Computed values

iridium thermal ALD on Ir(111), precursor IrCl3, second reactant O2, third reactant NH3 (doses: 10 Pa for 2 s then 100 Pa for 10 s then 100 Pa for 10 s, with 5 s purges) was studied in a mean-field microkinetic model on rev-vdW-DF2 (worse than guessing on published processes) (remark: this model missed its lab check; by-products leave only because the model's crowding weakens their binding; unlimited, CVD-like growth from an endless supply of gas; the outcome rests on a by-product's vapour pressure, which is very unsure; growth may be false, as a reactant would probably just condense), where its net growth per cycle of iridium at a deposition temperature of 400 °C equals 1700 atoms/nm².